crystal & symmetry & case & theory & strain energy per atom [meV/atom] & average of the two in-plane principal stresses (tension taken as positive) [GPa] \\
\hline
GaBAs2 & No. 156 & -1.2% (0001) biaxial strain & TM & 3.781 & -3.004 \\
ordered GaP0.5Sb0.5 & No. 160 & (0001) biaxial strain, ε∥ = +2.4%, ε⊥ = 0 & DFT-r2SCAN & 13.29 & 3.439 \\